Relaxed structures from a DFT study of O on P's site at the P core of the 90° Shockley partial in InP (F-43m)

They can include metastable forms and reference structures, such as a clean host or a free molecule. Learned potentials proposed many of the starting structures, and made any amorphous part.

The defect in the dipole's cell (In288OP287, net moment 1 μB), relaxed in r2SCAN:
576
Lattice="20.4103 -20.5032 0.021 22.9027 20.5032 -0.0398 0 0 16.707" pbc="T T T"
P 21.224 -17.525 0.026
In 23.617 -16.661 0.021
P 16.281 -14.094 0.026
In 18.698 -13.24 0.019
P 11.417 -10.684 0.029
P 18.673 -10.677 0.009
In 8.949 -6.388 0.023
P 8.852 -3.826 0.024
In 3.958 -2.992 0.02
P 39.606 -0.433 0.031
In 1.109 0.423 0.024
In 8.184 0.415 0.049
P 36.885 2.96 0.028
In 39.297 3.847 0.003
P 31.898 6.322 0.028
P 24.603 6.414 -0.018
P 17.436 6.455 -0.008
In 27.03 7.247 -0.009
In 34.315 7.231 0.006
In 19.83 7.293 -0.018
P 19.834 9.844 -0.004
P 27.055 9.811 -0.008
In 15.027 10.675 0.02
In 22.233 10.697 -0.013
In 29.478 10.656 0.011
P 29.441 13.225 -0.007
P 22.174 13.254 -0.007
In 17.349 14.096 0.023
In 24.581 14.099 -0.013
P 24.448 16.656 -0.018
In 19.583 17.524 0.016
P 37.619 -3.853 0.08
In 33.023 -2.896 0.1
O 33.129 -0.762 0.1
P 3.544 -0.449 0.072
In 37.145 0.398 0.098
In 31.891 3.738 0.079
P 14.969 13.227 0.076
In 14.557 0.605 0.178
In 12.033 0.604 1.49
P 12.746 -3.731 1.937
In 12.667 -6.317 2.037
P 27.248 -3.862 2.049
P 30.367 -0.546 1.967
P 22.976 -0.427 2.04
In 25.44 0.428 1.969
P 11.429 3.048 2.014
P 25.726 2.981 2.04
In 28.193 3.793 2.041
In 6.758 3.898 2.037
In 13.79 3.958 2.045
In 9.068 7.293 2.023
P 17.631 -17.503 2.125
In 20.036 -16.649 2.117
P 19.917 -14.093 2.104
P 27.088 -14.061 2.067
In 15.041 -13.262 2.117
In 22.32 -13.24 2.095
P 15.04 -10.682 2.102
P 22.287 -10.682 2.086
P 29.452 -10.671 2.063
In 31.86 -9.87 2.07
In 10.214 -9.788 2.123
In 17.466 -9.822 2.1
In 24.686 -9.819 2.081
P 17.518 -7.254 2.099
P 24.723 -7.264 2.073
P 31.83 -7.334 2.064
P 10.228 -7.197 2.109
In 19.946 -6.402 2.086
In 27.125 -6.416 2.066
P 5.219 -3.831 2.118
P 20.103 -3.84 2.086
In 22.533 -2.965 2.063
In 29.652 -3.022 2.053
In 7.64 -2.935 2.148
In 15.271 -2.943 2.056
P 15.879 -0.445 2.112
P 35.794 -0.438 2.145
In 33.011 0.147 2.058
In 4.778 0.428 2.143
In 18.267 0.441 2.087
In 40.841 0.446 2.081
P 33.145 2.761 2.128
P 4.398 2.974 2.084
P 18.503 2.993 2.069
In 35.587 3.738 2.108
In 20.904 3.861 2.065
P 35.525 6.33 2.089
P 21.003 6.418 2.071
P 28.255 6.366 2.067
P 13.841 6.488 2.07
In 30.7 7.188 2.131
In 16.243 7.291 2.078
In 23.408 7.279 2.07
P 16.235 9.836 2.094
P 23.434 9.839 2.077
P 30.712 9.781 2.097
In 18.627 10.687 2.082
In 25.848 10.687 2.079
P 18.568 13.238 2.092
P 25.807 13.25 2.078
In 20.957 14.099 2.082
In 28.225 14.108 2.083
P 20.821 16.653 2.079
In 23.211 17.509 2.068
P 22.845 20.058 2.068
In 34.162 -6.365 2.158
In 36.409 -2.933 2.154
P 34.041 -3.795 2.265
P 7.24 -0.391 2.258
P 12.321 -0.433 3.88
In 29.018 0.374 3.942
P 30.643 -4.067 4.138
P 23.702 -3.84 4.146
In 26.114 -2.977 4.128
In 11.629 -2.908 4.094
P 26.568 -0.445 4.074
In 21.799 0.439 4.146
In 37.188 0.445 4.094
P 29.399 2.911 4.138
P 14.927 2.984 4.114
P 22.09 2.991 4.145
P 7.888 3.103 4.148
In 24.517 3.851 4.127
In 10.273 3.954 4.115
P 24.618 6.415 4.148
P 10.261 6.491 4.113
In 27.044 7.261 4.148
P 21.232 -17.521 4.205
In 23.627 -16.66 4.195
P 16.294 -14.088 4.2
P 23.509 -14.107 4.184
In 18.709 -13.237 4.192
In 25.901 -13.25 4.171
P 11.419 -10.698 4.204
P 18.684 -10.678 4.183
P 25.854 -10.7 4.167
In 28.25 -9.869 4.156
In 13.83 -9.781 4.182
In 21.096 -9.824 4.175
P 21.144 -7.265 4.168
P 28.245 -7.331 4.157
P 13.858 -7.192 4.158
In 30.654 -6.579 4.169
In 16.308 -6.37 4.182
In 23.551 -6.396 4.158
In 9.025 -6.264 4.199
P 37.664 -3.86 4.181
P 16.429 -3.802 4.185
P 9.059 -3.651 4.205
In 3.933 -3.003 4.197
In 18.899 -2.964 4.165
P 3.545 -0.456 4.19
P 19.355 -0.429 4.21
P 39.645 -0.419 4.151
In 1.133 0.431 4.179
In 14.721 0.418 4.199
P 36.887 2.995 4.196
In 17.317 3.851 4.15
In 39.306 3.856 4.171
P 31.915 6.228 4.206
P 17.406 6.408 4.162
In 34.308 7.212 4.178
In 12.657 7.31 4.156
In 19.804 7.265 4.158
P 12.638 9.846 4.154
P 19.82 9.82 4.165
P 27.08 9.834 4.16
In 15.03 10.688 4.168
In 22.219 10.682 4.165
In 29.507 10.703 4.172
P 14.981 13.237 4.184
P 22.165 13.239 4.168
P 29.506 13.29 4.164
In 17.366 14.093 4.172
In 24.569 14.088 4.165
P 24.431 16.644 4.159
In 19.615 17.537 4.158
In 31.924 3.592 4.254
In 8.348 0.589 4.377
In 32.906 -3.049 4.468
P 32.302 -0.593 5.081
In 10.871 0.595 5.681
P 30.236 -0.646 5.934
P 29.449 -10.679 6.248
In 27.109 -6.446 6.246
P 27.194 -3.896 6.235
P 20.106 -3.842 6.24
In 29.59 -3.119 6.208
In 22.535 -2.971 6.23
P 36.202 -0.48 6.23
P 22.977 -0.434 6.222
In 25.408 0.446 6.169
In 40.861 0.442 6.229
P 11.436 3.045 6.177
P 18.485 2.988 6.24
P 25.709 2.995 6.218
In 20.897 3.849 6.229
In 28.162 3.826 6.197
In 13.827 3.875 6.215
P 13.836 6.427 6.225
P 20.999 6.409 6.243
P 28.246 6.39 6.237
In 9.067 7.282 6.216
In 16.226 7.28 6.244
In 23.408 7.266 6.236
P 23.429 9.827 6.25
In 18.623 10.672 6.25
In 25.845 10.671 6.247
P 18.57 13.223 6.249
In 28.215 14.085 6.247
P 20.822 16.654 6.246
In 23.213 17.515 6.249
P 22.883 20.07 6.241
P 17.617 -17.51 6.305
In 20.028 -16.658 6.295
P 19.911 -14.1 6.284
P 27.085 -14.069 6.272
In 15.074 -13.225 6.285
In 22.316 -13.248 6.275
P 15.054 -10.656 6.267
P 22.279 -10.69 6.267
In 31.852 -9.868 6.273
In 10.214 -9.789 6.287
In 17.479 -9.814 6.268
In 24.678 -9.828 6.253
P 17.528 -7.252 6.255
P 24.706 -7.275 6.251
P 31.846 -7.334 6.275
P 10.227 -7.197 6.286
In 34.235 -6.508 6.335
In 19.953 -6.4 6.252
In 12.665 -6.315 6.268
P 5.199 -3.86 6.276
P 12.737 -3.725 6.272
In 36.521 -3.025 6.289
In 7.612 -2.949 6.273
In 15.244 -2.92 6.296
P 7.016 -0.449 6.321
In 4.634 0.426 6.305
In 18.129 0.442 6.291
P 4.387 2.98 6.269
In 35.658 3.835 6.304
In 6.758 3.888 6.266
P 35.563 6.399 6.273
In 30.694 7.2 6.258
P 16.224 9.831 6.253
P 30.709 9.79 6.256
P 25.797 13.234 6.25
In 20.957 14.098 6.254
P 34.202 -3.975 6.426
P 15.662 -0.38 6.411
P 33.253 2.893 6.414
In 33.872 0.4 6.805
P 10.564 -0.453 8.053
In 29.125 0.418 8.117
P 26.631 -0.435 8.22
In 25.896 -13.205 8.347
P 25.872 -10.657 8.343
In 28.275 -9.82 8.334
P 21.131 -7.262 8.348
P 28.3 -7.268 8.335
P 13.891 -7.235 8.334
In 16.331 -6.4 8.349
In 23.541 -6.398 8.338
P 30.786 -3.875 8.327
P 16.48 -3.843 8.34
P 23.686 -3.837 8.326
In 18.927 -2.983 8.334
In 26.095 -2.96 8.307
In 11.269 -2.929 8.267
P 19.368 -0.448 8.326
In 21.784 0.444 8.294
In 37.373 0.399 8.281
P 7.935 2.978 8.33
P 22.079 2.994 8.32
P 29.4 2.961 8.278
P 14.999 3.112 8.327
In 10.292 3.898 8.279
In 17.379 3.918 8.33
In 24.505 3.857 8.306
P 10.255 6.44 8.295
P 24.605 6.414 8.329
P 17.433 6.462 8.335
In 27.033 7.247 8.33
In 12.656 7.253 8.315
In 19.83 7.294 8.334
P 12.647 9.789 8.32
P 19.829 9.845 8.344
P 27.054 9.811 8.341
In 29.481 10.647 8.349
In 22.231 10.694 8.34
P 29.439 13.219 8.342
P 22.17 13.251 8.345
In 24.579 14.095 8.342
P 24.448 16.653 8.338
P 21.226 -17.525 8.386
In 23.619 -16.66 8.378
P 16.283 -14.091 8.381
P 23.514 -14.102 8.364
In 18.701 -13.239 8.373
P 11.416 -10.678 8.384
P 18.674 -10.677 8.363
In 13.84 -9.808 8.361
In 21.087 -9.823 8.354
In 8.946 -6.388 8.376
In 30.702 -6.435 8.351
P 37.692 -3.925 8.37
P 8.848 -3.828 8.378
In 3.959 -2.997 8.376
P 3.557 -0.452 8.434
P 39.766 -0.451 8.35
In 1.127 0.425 8.399
In 8.174 0.41 8.406
P 36.891 2.936 8.386
In 31.881 3.762 8.419
In 39.298 3.852 8.363
P 31.89 6.342 8.376
In 34.311 7.238 8.358
In 15.041 10.631 8.361
P 15.003 13.173 8.406
In 17.386 14.035 8.35
In 19.637 17.496 8.352
In 14.557 0.602 8.535
In 33.193 -3.093 8.581
P 33.948 -0.639 9.25
In 12.044 0.598 9.827
P 35.984 -0.629 10.187
P 12.749 -3.729 10.289
P 30.003 -0.504 10.294
In 25.381 0.443 10.305
P 27.082 -14.069 10.421
In 22.316 -13.245 10.45
P 22.28 -10.688 10.44
P 29.443 -10.688 10.417
In 31.854 -9.909 10.422
In 24.679 -9.825 10.433
P 31.838 -7.377 10.419
P 24.711 -7.271 10.424
In 19.936 -6.407 10.437
In 27.111 -6.425 10.415
In 12.668 -6.313 10.39
P 27.212 -3.869 10.394
P 20.087 -3.844 10.435
In 22.512 -2.968 10.408
In 29.611 -3.048 10.397
In 15.276 -2.938 10.409
P 22.938 -0.428 10.387
In 18.281 0.44 10.44
P 4.395 2.968 10.441
P 11.43 3.04 10.366
P 18.507 2.996 10.419
P 25.711 2.988 10.39
In 28.173 3.809 10.392
In 6.754 3.891 10.392
In 13.791 3.95 10.396
In 20.908 3.861 10.417
P 35.506 6.305 10.438
P 21.002 6.42 10.425
P 28.246 6.378 10.42
P 13.842 6.479 10.423
In 9.062 7.278 10.376
In 16.246 7.277 10.433
In 23.411 7.275 10.423
P 23.43 9.836 10.432
P 30.707 9.797 10.448
In 18.63 10.673 10.441
In 25.847 10.682 10.432
P 25.803 13.247 10.435
In 20.961 14.088 10.442
In 28.223 14.102 10.435
P 20.829 16.643 10.446
In 23.218 17.504 10.431
P 22.848 20.053 10.44
P 17.627 -17.511 10.484
In 20.035 -16.654 10.476
P 19.912 -14.099 10.46
In 15.025 -13.277 10.468
P 15.032 -10.694 10.456
In 10.214 -9.783 10.477
In 17.458 -9.831 10.453
P 17.51 -7.261 10.451
P 10.228 -7.192 10.463
In 34.221 -6.562 10.543
P 5.215 -3.836 10.476
In 36.511 -3.141 10.474
In 7.637 -2.938 10.505
P 15.896 -0.443 10.464
In 4.774 0.423 10.511
In 40.845 0.443 10.466
In 35.541 3.704 10.455
In 30.685 7.21 10.474
P 16.238 9.82 10.454
P 18.573 13.223 10.455
P 7.235 -0.395 10.619
P 33.025 2.875 10.571
P 34.167 -4.034 10.693
In 32.308 0.41 10.895
P 12.324 -0.43 12.222
In 28.805 0.416 12.342
In 11.633 -2.903 12.446
P 26.421 -0.446 12.449
P 23.503 -14.114 12.538
In 18.69 -13.257 12.546
In 25.895 -13.257 12.525
P 18.67 -10.695 12.536
P 25.845 -10.709 12.52
In 28.241 -9.883 12.509
In 13.829 -9.782 12.536
In 21.082 -9.837 12.528
P 21.128 -7.277 12.52
P 28.229 -7.346 12.504
P 13.857 -7.193 12.511
In 30.642 -6.617 12.507
In 16.307 -6.372 12.536
In 23.532 -6.408 12.509
P 30.61 -4.103 12.464
P 23.663 -3.852 12.495
P 16.428 -3.804 12.54
In 18.898 -2.966 12.522
In 26.067 -2.991 12.473
P 39.536 -0.44 12.479
In 14.725 0.415 12.545
In 21.802 0.437 12.515
In 37.043 0.408 12.47
P 29.351 2.93 12.508
P 14.929 2.982 12.467
P 22.089 2.989 12.502
P 36.839 2.957 12.536
P 7.886 3.097 12.501
In 17.32 3.848 12.504
In 24.515 3.847 12.49
In 39.278 3.826 12.52
In 10.272 3.945 12.465
P 17.407 6.405 12.523
P 24.618 6.411 12.506
P 10.259 6.481 12.466
In 34.307 7.213 12.532
In 12.656 7.293 12.51
In 19.805 7.265 12.517
In 27.043 7.259 12.512
P 12.639 9.826 12.51
P 19.817 9.823 12.533
P 27.079 9.832 12.517
In 22.218 10.681 12.524
In 29.502 10.708 12.528
P 22.16 13.239 12.535
P 29.506 13.294 12.518
In 24.566 14.086 12.524
P 24.424 16.644 12.528
In 19.62 17.525 12.524
P 21.23 -17.527 12.563
In 23.625 -16.666 12.551
P 16.27 -14.116 12.552
P 11.418 -10.698 12.557
In 9.026 -6.261 12.554
P 37.683 -3.895 12.589
P 9.061 -3.65 12.559
In 3.928 -3.006 12.558
P 3.53 -0.46 12.558
P 19.359 -0.431 12.57
In 1.111 0.422 12.561
P 31.881 6.316 12.59
In 15.044 10.63 12.553
P 15.008 13.167 12.608
In 17.378 14.056 12.551
In 32.904 -3.166 12.735
In 8.352 0.584 12.734
In 31.851 3.727 12.673
P 32.182 -0.692 13.29
In 10.871 0.595 14.025
P 30.154 -0.666 14.224
In 29.536 -3.152 14.523
P 11.437 3.044 14.531
In 20.016 -16.67 14.645
P 19.898 -14.111 14.636
P 27.084 -14.071 14.625
In 22.305 -13.257 14.627
In 15.057 -13.247 14.641
P 15.045 -10.674 14.619
P 22.269 -10.699 14.619
P 29.446 -10.683 14.6
In 31.851 -9.876 14.622
In 10.216 -9.787 14.643
In 17.47 -9.825 14.622
In 24.667 -9.838 14.605
P 17.524 -7.261 14.61
P 24.689 -7.286 14.6
P 31.831 -7.343 14.622
P 10.229 -7.196 14.639
In 27.089 -6.46 14.592
In 19.948 -6.406 14.609
In 12.667 -6.315 14.622
P 5.202 -3.86 14.631
P 27.146 -3.91 14.571
P 20.102 -3.848 14.599
P 12.739 -3.725 14.625
In 22.531 -2.977 14.598
In 7.614 -2.949 14.626
P 36.081 -0.491 14.648
P 22.966 -0.439 14.604
In 18.132 0.439 14.649
In 25.392 0.445 14.598
In 40.735 0.421 14.604
P 4.389 2.979 14.623
P 18.485 2.985 14.597
P 25.697 2.993 14.592
In 20.897 3.846 14.589
In 28.147 3.819 14.592
In 6.759 3.886 14.617
In 13.826 3.875 14.566
P 13.837 6.426 14.583
P 20.999 6.406 14.6
P 28.24 6.386 14.609
P 35.545 6.364 14.621
In 9.066 7.278 14.567
In 16.23 7.27 14.613
In 23.408 7.264 14.594
P 16.231 9.819 14.645
P 23.431 9.825 14.606
P 30.703 9.814 14.624
In 18.622 10.681 14.623
In 25.846 10.67 14.605
P 18.562 13.236 14.649
P 25.799 13.232 14.606
In 20.949 14.107 14.621
In 28.216 14.085 14.603
P 20.801 16.667 14.629
In 23.195 17.522 14.614
P 22.797 20.07 14.6
P 17.6 -17.521 14.651
In 34.208 -6.488 14.702
In 36.483 -3.03 14.663
In 15.246 -2.921 14.651
P 7.018 -0.449 14.678
In 4.637 0.425 14.661
In 35.607 3.79 14.662
In 30.672 7.235 14.655
P 34.149 -3.94 14.776
P 15.662 -0.38 14.763
P 33.201 2.834 14.763
In 33.682 0.286 15.059
P 10.578 -0.449 16.407
P 30.703 -3.9 16.641
In 11.272 -2.929 16.621
P 26.711 -0.445 16.599
In 29.262 0.351 16.567
P 29.418 2.921 16.645
In 10.295 3.905 16.629
P 10.258 6.448 16.649
P 23.511 -14.104 16.715
In 25.892 -13.209 16.699
P 25.866 -10.663 16.695
In 13.84 -9.811 16.714
In 21.087 -9.823 16.708
In 28.267 -9.827 16.685
P 21.134 -7.262 16.703
P 28.278 -7.28 16.681
P 13.891 -7.237 16.686
In 16.331 -6.401 16.703
In 23.545 -6.398 16.695
In 30.674 -6.448 16.692
P 16.482 -3.844 16.696
P 23.7 -3.838 16.686
In 18.93 -2.987 16.695
In 26.114 -2.96 16.677
P 19.364 -0.45 16.69
In 21.781 0.44 16.673
P 7.939 2.983 16.683
P 22.075 2.99 16.681
P 14.993 3.114 16.683
In 17.378 3.912 16.687
In 24.5 3.857 16.679
In 12.658 7.265 16.67
P 12.644 9.804 16.678
